DFT results

| Compound | Theory | Remark | Barrier height ΦBn [eV] | Barrier height ΦBp [eV] |
|---|---|---|---|---|
| Pd2Si on SiGe(110) | r2SCAN with HSE06 band edges | - | 0.762 | 0.273 |
| trigonal tin diselenide (0001) contacted by orthorhombic scandium monosilicide (111) | r2SCAN+rVV10 with HSE06 band edges | this method failed a lab check: a barrier's change between two metals on one substrate | 0.404 | 0.865 |
| orthorhombic Sr2In2O5(100) contacted by cubic scandium monoselenide (100) | r2SCAN+rVV10 with HSE06 band edges | this method failed a lab check: a barrier's change between two metals on one substrate | 0.0794 | 2.22 |
| titanium disilicide/cadmium telluride (110) stack | r2SCAN with HSE06 band edges | this method failed a lab check: a barrier's change between two contacts on one III–V crystal; this method failed a lab check: a barrier's change between two nitrides or other such compounds on Si or Ge | 0.263 | 0.980 |